- Fe2V6Zr [C2/m]: DFT (PBEsol) mean density of states in a window of roughly ±0.4 eV centred on E_F 0.998 states/eV per atom, G_VRH 59.31 GPa, modulus of elasticity (Hill average) 161.9 GPa, highest zone-center phonon frequency of the computed cell 310.6 cm^-1, Poisson's ratio from the Hill-averaged bulk and shear moduli 0.364, polycrystalline longitudinal sound velocity 6.213 km/s
- PtAl4Si [P4/mmm], neutral Pt vacancy, 24-atom cell, from the pure elements: r2SCAN+rVV10 (remark: doubtful: it includes the strain energy of another functional's geometry) formation energy 5.20 eV
- Mg2ZnN2 [I4/mmm]: DFT-LDA calculated energy gap 0.41 eV
- As2Ga2InSb [P1]: PET-OMAD-S (machine-learned potential) compression modulus 54 GPa
- Se5SrY4 [C2/m], (100) face, 11.8 Å film: r2SCAN+SOC work function 3.20 eV
- Fe4Ge2Y [P4_2/mnm], (100) face, 10.7 Å film: DFT (PBEsol) magnetic moment per atom 0.64 Bohr magnetons per atom
- CaGe2NiRu [I-4m2]: MACE-MPA-0 (machine-learned potential) E_f -0.55 eV per atom
- Mo3Se7TeV [Cm], atomically thin sheet, 1 layer: DFT-LDA (remark: doubtful: it includes the strain energy of another functional's geometry) E_f -0.56 eV per atom